First-principles data

We ran transition-state theory on HSE06-D3(BJ) on r2SCAN+rVV10 geometries on one F atom on free-standing graphene with one O_4V_2 centre (a divacancy whose 4 rim atoms are O) (remark: not checked against measurements; the atom probably desorbs more easily than it passes; rough, by a factor of ten or more; no tunnelling) and found that its log10 k (k in s⁻¹) for crossing the sheet's penetration barrier at 25 °C, starting from the landing site is -67.7 and its log10 k (k in s⁻¹) for crossing the sheet's penetration barrier at 400 °C, starting from the landing site is -22.8.